Within r2SCAN meta-GGA, TiNbC2 (R-3m, No. 166) is found to have a CIE L* of 66, an a* (CIELAB colour) of 1, a colour coordinate b* of -10 and a C* value in CIELAB color space of 10.

Within r2SCAN+rVV10, C26H36Br2N4O6 (P-1, No. 2) is found to have an energy offset between the first and second valence bands of 0.00 eV.